First-principles data

NaAuS4O14 (space group P21/c), (10-1) surface, ending in half a plane of O over O, S, 2 O, half a plane of O, S, half a plane of O, O, O, NaAu, O, S, O, O, 2 O, half a plane of O and S by r2SCAN -> filled surface-state level above E_v 0.18 eV, average surface stress (f_xx + f_yy)/2 (positive in tension) 0.0 N/m
NaFeMo2O8 (space group C2/c), (100) surface, ending in O over MoO and O by r2SCAN+U -> filled surface-state level above E_v 0.73 eV, average surface stress (f_xx + f_yy)/2 (positive in tension) -0.3 N/m
monoclinic cadmium formate dihydrate (space group P21/c), (001) surface plane, top layer HO, then a half layer of H, H and CO by r2SCAN+rVV10 -> filled surface-state level above E_v 0.27 eV, average surface stress (f_xx + f_yy)/2 (positive in tension) 0.2 N/m
monoclinic Ca5MnO6 (space group C2/m), (101) surface plane, top layer Ca5MnO6, then Ca5MnO6 by r2SCAN+U -> filled surface-state level above E_v 0.31 eV, empty surface state depth below E_C 0.74 eV, average surface stress (f_xx + f_yy)/2 (positive in tension) 2.2 N/m
triclinic Fe2GeO5 (space group P-1), (010) surface plane, top layer Fe2O4, then FeGe2O4 by r2SCAN+U -> filled surface-state level above E_v 0.11 eV, average surface stress (f_xx + f_yy)/2 (positive in tension) -1.1 N/m
orthorhombic KPrF4 (space group Pnma), (100) surface plane, top layer a half layer of F, then 2 F and F by r2SCAN (remark: 4f levels left out) -> filled surface-state level above E_v 0.49 eV, empty surface state depth below E_C 1.10 eV, average surface stress (f_xx + f_yy)/2 (positive in tension) 0.8 N/m
monoclinic Ga4SnO8 (space group C2/m), (20-1) surface plane, top layer O, then Ga by r2SCAN -> filled surface-state level above E_v 0.94 eV, average surface stress (f_xx + f_yy)/2 (positive in tension) 1.6 N/m
orthorhombic Ca2SnSe3 (space group Immm), (001) surface plane, top layer a half layer of SnSe, then CaSe by r2SCAN+rVV10 -> filled surface-state level above E_v 0.34 eV, average surface stress (f_xx + f_yy)/2 (positive in tension) 0.3 N/m
KAu(IO3)4 (space group C2), (100) surface, ending in half a plane of O over half a plane of O and I by r2SCAN -> filled surface-state level above E_v 0.23 eV, average surface stress (f_xx + f_yy)/2 (positive in tension) 0.6 N/m
cubic K3SbSe3 (space group P213), (110) surface plane, top layer K, then Se and 2 Se by r2SCAN+rVV10 -> filled surface-state level above E_v 0.11 eV, average surface stress (f_xx + f_yy)/2 (positive in tension) -0.1 N/m
tetragonal FeTiTaO6 (space group P42nm), (110) surface plane, top layer 3 O, then Fe2Ti2Ta2O6 by r2SCAN+U -> filled surface-state level above E_v 0.27 eV, empty surface state depth below E_C 0.38 eV, average surface stress (f_xx + f_yy)/2 (positive in tension) 1.0 N/m
triclinic CeB2O4Cl (space group P-1), (010) surface plane, top layer Cl, then Ce, O and O by r2SCAN+U -> filled surface-state level above E_v 0.10 eV, average surface stress (f_xx + f_yy)/2 (positive in tension) -0.5 N/m
FeNF2 (space group C2/m), (401) surface, ending in F over Fe by r2SCAN+U+rVV10 -> filled surface-state level above E_v 0.36 eV, empty surface state depth below E_C 0.74 eV, average surface stress (f_xx + f_yy)/2 (positive in tension) 0.5 N/m
monoclinic Bi2P4O13 (space group C2/c), (001) surface plane, top layer BiO, then 2 O by r2SCAN -> filled surface-state level above E_v 0.19 eV, empty surface state depth below E_C 0.16 eV, average surface stress (f_xx + f_yy)/2 (positive in tension) 0.2 N/m
hexagonal lanthanum indate (space group P63cm), (10-10) surface plane, top layer O, then LaInO, O and LaInO3 by r2SCAN -> filled surface-state level above E_v 0.29 eV, average surface stress (f_xx + f_yy)/2 (positive in tension) 0.4 N/m
monoclinic strontium fluoroberyllate (space group P21/c), (010) surface plane, top layer SrF, then F by r2SCAN -> filled surface-state level above E_v 0.32 eV, average surface stress (f_xx + f_yy)/2 (positive in tension) 1.1 N/m
hexagonal Cs3Cr2Cl9 (space group P63/mmc), (10-11) surface plane, top layer Cl, then Cs by r2SCAN+U+rVV10 -> filled surface-state level above E_v 0.41 eV, empty surface state depth below E_C 0.25 eV, average surface stress (f_xx + f_yy)/2 (positive in tension) 0.0 N/m
rhombohedral sodium indate (space group R-3m), (10-14) surface plane, top layer O, then NaIn by r2SCAN -> filled surface-state level above E_v 0.23 eV, average surface stress (f_xx + f_yy)/2 (positive in tension) 2.0 N/m
MgSeO3·2H2O (space group P21/c), (001) surface, ending in O over OH by r2SCAN -> filled surface-state level above E_v 0.39 eV, average surface stress (f_xx + f_yy)/2 (positive in tension) 0.4 N/m
monoclinic nickel ultraphosphate (space group P21/c), (10-1) surface plane, top layer a half layer of O, then a half layer of O, PO, P, PO, a half layer of O, 2 O, a half layer of O, 2 O, O, P, Ni, Ni, P, O, 2 O, 2 O, 2 O, 2 O, PO, P, PO, PO, P, PO, 2 O, 2 O, 2 O and 2 O by r2SCAN+U -> filled surface-state level above E_v 0.72 eV, empty surface state depth below E_C 1.19 eV, average surface stress (f_xx + f_yy)/2 (positive in tension) 0.3 N/m
Ba(AsF6)(BF4) (space group Pnma), (001) surface, ending in half a plane of F over 2 F, As, half a plane of F and 2 F by r2SCAN -> filled surface-state level above E_v 0.60 eV, average surface stress (f_xx + f_yy)/2 (positive in tension) 0.3 N/m
delta-germanium(IV) sulfide (space group I41/acd), (101) surface plane, top layer S, then Ge, S, S, GeS and S by r2SCAN+rVV10 -> filled surface-state level above E_v 0.33 eV, empty surface state depth below E_C 2.04 eV, average surface stress (f_xx + f_yy)/2 (positive in tension) 0.2 N/m
triclinic La4Zr3O12 (space group P-1), (031) surface plane, top layer La4Zr3O12, then La4Zr3O12 by r2SCAN -> filled surface-state level above E_v 0.36 eV, empty surface state depth below E_C 0.29 eV, average surface stress (f_xx + f_yy)/2 (positive in tension) 1.3 N/m
triclinic CrVMoO7 (space group P-1), (011) surface plane, top layer O, then O, V and O by r2SCAN+U -> filled surface-state level above E_v 0.46 eV, average surface stress (f_xx + f_yy)/2 (positive in tension) 0.1 N/m
MoF3 (space group R-3c), (0001) surface, ending in half a plane of F over Mo by r2SCAN+U -> filled surface-state level above E_v 0.99 eV, empty surface state depth below E_C 1.38 eV, average surface stress (f_xx + f_yy)/2 (positive in tension) 1.3 N/m
orthorhombic Ba2YInSe5 (space group Cmc21), (100) surface plane, top layer Ba2YInSe5, then Ba2YInSe5 by r2SCAN+rVV10 -> filled surface-state level above E_v 0.24 eV, average surface stress (f_xx + f_yy)/2 (positive in tension) 0.0 N/m
elpasolite Cs2NaInF6, (100) surface plane, top layer a half layer of Cs, then F by r2SCAN -> filled surface-state level above E_v 0.26 eV, average surface stress (f_xx + f_yy)/2 (positive in tension) 0.8 N/m
triclinic Y5GaS9 (space group P-1), (010) surface plane, top layer a half layer of S, then S by r2SCAN+rVV10 -> filled surface-state level above E_v 0.47 eV, average surface stress (f_xx + f_yy)/2 (positive in tension) 0.9 N/m
orthorhombic Na2UTeO7 (space group Ama2), (110) surface plane, top layer O, then O and O by r2SCAN -> filled surface-state level above E_v 0.45 eV, average surface stress (f_xx + f_yy)/2 (positive in tension) 1.5 N/m
MgGe2O5 (space group C2/c), (100) surface, ending in O over O and MgGe2O by r2SCAN -> filled surface-state level above E_v 0.28 eV, empty surface state depth below E_C 0.15 eV, average surface stress (f_xx + f_yy)/2 (positive in tension) 3.7 N/m
orthorhombic Ho3GaS6 (space group Cmc21), (010) surface plane, top layer 2 S, then S by r2SCAN (remark: 4f levels left out) -> filled surface-state level above E_v 1.15 eV, average surface stress (f_xx + f_yy)/2 (positive in tension) -0.8 N/m
orthorhombic YPS (space group Pnma), (101) surface plane, top layer Y, then Y and S by r2SCAN -> filled surface-state level above E_v 0.16 eV, average surface stress (f_xx + f_yy)/2 (positive in tension) 0.9 N/m